r2SCAN+D3(BJ) predicts that substitutional Zr on the Ta site in hafnium tantalum niobium carbide HfTa2Nb2C5 in R-3m (on 1 of 8 sublattice sites) has a mean density of states in a window of roughly ±0.4 eV centred on E_F of 0.278 states/eV per atom.
r2SCAN-L predicts that intermetallic LaAg2Al3 in P6/mmm has a mean density of states in a window of roughly ±0.4 eV centred on E_F of 0.301 states/eV per atom.
OFR2 gives the niobium chromium ruthenium nitride Nb2CrRuN2 in P4mm a mean density of states in a window of roughly ±0.4 eV centred on E_F of 0.736 states/eV per atom.
PBEsol predicts that a neutral Ti vacancy in intermetallic Ti2TaAl3 in Cmmm (calculated in a cell of 36 atoms) has a mean density of states in a window of roughly ±0.4 eV centred on E_F of 0.724 states/eV per atom.
PBEsol predicts that a neutral O vacancy (site 1 of 2) in Zr8C4O3 in C2/m (calculated in a cell of 30 atoms) has a mean density of states in a window of roughly ±0.4 eV centred on E_F of 0.339 states/eV per atom.
LDA gives the iron gallium phosphide Fe5GaP in P4/mmm a mean density of states in a window of roughly ±0.4 eV centred on E_F of 0.974 states/eV per atom, a spin polarisation near the Fermi level of -61.96 % and a largest local spin magnetic moment μ_spin of 2.228 μB.
HSE06 gives substitutional Y on the Ca site in intermetallic CaCu2Zn3 in P6/mmm (on 1 of 6 sublattice sites) a mean density of states in a window of roughly ±0.4 eV centred on E_F of 0.380 states/eV per atom.
HSE06 predicts that substitutional Y on the Zr site (next to 4 Co and 3 Ni) in intermetallic Zr4CoNi3 in Pmm2 (on 1 of 16 sublattice sites) has a mean density of states in a window of roughly ±0.4 eV centred on E_F of 0.584 states/eV per atom.
r2SCAN predicts that the tantalum titanium oxide TaTi5O12 in C2/m has a mean density of states in a window of roughly ±0.4 eV centred on E_F of 0.476 states/eV per atom.
PBEsol gives Sc6SbS4 in P21/m a mean density of states in a window of roughly ±0.4 eV centred on E_F of 0.598 states/eV per atom.
MS-PBEl predicts that intermetallic V5Ru3 in Cmmm has a mean density of states in a window of roughly ±0.4 eV centred on E_F of 0.887 states/eV per atom.
r2SCAN gives Bi substituting for Te in a sheet of TaWS3Te (1 in 6) a mean density of states in a window of roughly ±0.4 eV centred on E_F of 0.443 states/eV per atom.
r2SCAN predicts that substitutional Lu on the Sc site (site 2 of 2) in scandium sulfide Sc3S4 in Cmmm (on 1 of 12 sublattice sites) has a mean density of states in a window of roughly ±0.4 eV centred on E_F of 0.284 states/eV per atom.
vdW-DF predicts that substitutional Ta on the Zr site in zirconium nickel silicide ZrNi2Si2 in I4/mmm (on 1 of 5 sublattice sites) has a mean density of states in a window of roughly ±0.4 eV centred on E_F of 0.601 states/eV per atom.
PBEsol predicts that a neutral Rh-on-U antisite (next to 12 Si) in U2RhSi3 in P6/mmm (36-atom cell) has a mean density of states in a window of roughly ±0.4 eV centred on E_F of 1.483 states/eV per atom, a spin polarisation near the Fermi level of 27.35 %, a total spin moment m_s of the cell of 12.14 μB and a largest local spin magnetic moment μ_spin of 1.525 μB.
HSE06 predicts that the lithium nickel copper oxide Li2NiCuO4 in P2/m has a mean density of states in a window of roughly ±0.4 eV centred on E_F of 0.113 states/eV per atom.